Simulation summary

Q: What does DFT-PBEsol give for Lu- and Nb-codoped o-HfO2 (Pca2₁), Lu at 12.5% and Nb at 12.5% of the cation sublattice (stress-free, one quasi-random Hf24Lu4Nb4O64 cell, uniform polarization reversal through the tetragonal structure) (remark: the same calculation in r2SCAN+rVV10 missed its lab check; real films switch at far lower fields)?
A: The intrinsic coercive field for forward switching, from the steepest slope of the energy path is 13.1 MV/cm and the backward-switching intrinsic Ec, from the steepest gradient of the energy–polarization path is 14.8 MV/cm.

Q: What does optB88-vdW//rev-vdW-DF2 give for the reaction CH2C* → CHC* + H* on Si-terminated tetragonal MoSi2(112) (remark: the same calculation in rev-vdW-DF2 missed its lab check; the surface itself rearranges)?
A: The forward activation barrier from the adsorbed reactant is 1.52 eV.

Q: What does ωB97M-V/SMD//B3LYP-D4 give for the third transition state in the aqueous cleavage of the Si-O bond of Si(OSiH3)2F-OSiH3 (a cluster model of SiO2) by H3PO4 with H3O⁺ (3 further explicit waters, etchant at 1 mol/L, its parts already together, associative path; at this point: Si-O breaks)?
A: The Wiberg bond index (WBI) for the Si-O bond to the departing group is 0.21, the partial charge on the central Si from IAO population analysis is 1.96 e and the net atomic charge of the leaving O from IAO population analysis is -0.85 e.

Task: estimate the r²SCAN+rVV10//rev-vdW-DF2 result for the reaction Ta(N(CH3)2)5(g) + 3/2 [AlCl3]2(g) + 2 H2(g) → Al3Ta(s) + 5 CH3NCH2(g) + 9 HCl(g) (remark: this method missed its lab check, putting depositions too far uphill).
Answer: ΔE_elec of reaction 17.87 eV, reaction free energy ΔG(T = 200 °C, pi = 1 bar for each gas) 10.09 eV, reaction free energy ΔG(T = 300 °C, pi = 1 bar for each gas) 8.66 eV and reaction free energy ΔG(T = 400 °C, pi = 1 bar for each gas) 7.24 eV

Q: What does DFT-r2SCAN give for the H_i–H_i center in 4H-SiC in P63mc (net spin 1 μB at charge -1 and 0 μB at charge -2) (remark: one charge is never the lowest (negative U); the pair isn't bound at some charges; such values missed their lab check)?
A: The luminescence band width at 0 K for capture of an electron by the defect with charge -1 is 0.52 eV and the photoluminescence linewidth at 0 K for recombination of a valence-band hole with the defect in charge state -2 is 0.34 eV.

Q: What does r²SCAN + T-matrix and Boltzmann transport give for interstitial N in cubic BAs in F-43m (charge -1, no free-carrier scattering, 1e20 defects/cm³) (remark: this method missed its lab check on dopants that give free carriers; rough, as an atom is too loosely held to be harmonic)?
A: The LTC at 300 K with a 20 nm boundary MFP is 19.9 W/(m·K), the LTC at 300 K with a 100 nm boundary MFP is 57.7 W/(m·K) and the LTC at 300 K with a 1000 nm boundary MFP is 126 W/(m·K).

Task: estimate the a collision-limit estimate on ωB97M(2)//PBE0-D3(BJ) with Lindemann falloff result for the gas-phase reaction Al(CH3CH(CH2)CH3)2(N(CH3)2) → Al(CH3CH(CH2)CH3)(N(CH3)2) + CH3CH(CH2)CH3 (remark: not checked against measurements).
Answer: log10(k_max / s⁻¹) at 300 °C in 100 Pa N2, with k_max an upper bound on the rate constant -10.2

Q: What does harmonic transition-state theory on RPBE//rev-vdW-DF2 give for the dissociation of adsorbed CH3NH into adsorbed CH3 and adsorbed NH on the Ru/Si-terminated (110) surface of CsCl-type RuSi?
A: The log10(kf/s⁻¹) at 200 °C is -6.8, the log10(kf/s⁻¹) at 300 °C is -3.3, the log10(kf/s⁻¹) at 400 °C is -0.9 and the log10(k_rev/s⁻¹) at 300 °C, per site at unit coverages is -3.3.